r2SCAN+U predicts that ScCrF6 in Fm-3m has an energy offset ΔE to the next same-spin valence band of 0.05 eV.
r2SCAN+U predicts that Ra2ScWO6 in R-3m, rhombohedral has an energy offset ΔE to the next same-spin valence band of 2.31 eV.
r2SCAN+U predicts that UP2O7 in P1 has an energy offset ΔE to the next same-spin valence band of 0.07 eV and an energy separation between the spin-up and spin-down valence-band maxima of 0.09 eV.
DFT (r2SCAN) predicts that La2CuTi3O10 in I-4m2, tetragonal has an energy offset ΔE to the next same-spin valence band of 0.37 eV.
r2SCAN+rVV10 gives FrAgNpSe3 in Cmcm, orthorhombic an energy offset ΔE to the next same-spin valence band of 0.01 eV.
r2SCAN+U gives Ga2VMoO6 in C2/c, monoclinic an energy offset ΔE to the next same-spin valence band of 0.00 eV.
r2SCAN+U predicts that V5O12 in C2, monoclinic has an energy offset ΔE to the next same-spin valence band of 1.09 eV.
DFT (r2SCAN) predicts that Sr3CuSb2O9 in C2/m, monoclinic has an energy offset ΔE to the next same-spin valence band of 0.52 eV.
r2SCAN+U gives Mn(VO)2(PO4)2·4H2O in I4/m an energy offset ΔE to the next same-spin valence band of 0.00 eV.
DFT (r2SCAN) predicts that ZnPdF5 in C2/c has an energy offset ΔE to the next same-spin valence band of 0.74 eV.
r2SCAN+U+rVV10 predicts that CeFeBr6 in P-31m, trigonal has an energy offset ΔE to the next same-spin valence band of 0.00 eV.
r2SCAN+U gives Cr2Te4O11 in P21/c, monoclinic an energy offset ΔE to the next same-spin valence band of 0.00 eV.
r2SCAN+U gives MgNi2(SeO3)2Cl2 in C2/m, monoclinic an energy offset ΔE to the next same-spin valence band of 0.00 eV.
r2SCAN+rVV10 predicts that NaTlRuCl6 in C2, monoclinic has an energy offset ΔE to the next same-spin valence band of 0.02 eV.
r2SCAN+U+rVV10 gives CoPaI6 in P-31m, trigonal an energy offset ΔE to the next same-spin valence band of 0.00 eV.
r2SCAN+U+rVV10 gives NaMnPuBr6 in P-31c an energy offset ΔE to the next same-spin valence band of 0.06 eV and an energy separation between the spin-up and spin-down valence-band maxima of 0.05 eV.
r2SCAN+U gives chromium niobate in Pbcn, orthorhombic an energy offset ΔE to the next same-spin valence band of 0.00 eV.
r2SCAN+U gives iron phosphate in C2221, orthorhombic an energy offset ΔE to the next same-spin valence band of 0.11 eV.
DFT (r2SCAN) predicts that praseodymium ruthenate pyrochlore has an energy offset ΔE to the next same-spin valence band of 0.00 eV.
r2SCAN+U predicts that CrZrTaO6 in P42nm, tetragonal has an energy offset ΔE to the next same-spin valence band of 0.00 eV.
r2SCAN+U gives KNaFeSi4O10 in P-1 an energy offset ΔE to the next same-spin valence band of 0.20 eV and an energy separation between the spin-up and spin-down valence-band maxima of 1.21 eV.
DFT (r2SCAN) gives K2CaCu6O2(AsO4)4 in C2 an energy offset ΔE to the next same-spin valence band of 0.06 eV.
DFT (r2SCAN) predicts that Li2RhCl6 in P21/c, monoclinic has an energy offset ΔE to the next same-spin valence band of 0.00 eV.
r2SCAN+rVV10 predicts that Tl2ReCl2F4 in C2/m, monoclinic has an energy offset ΔE to the next same-spin valence band of 0.23 eV.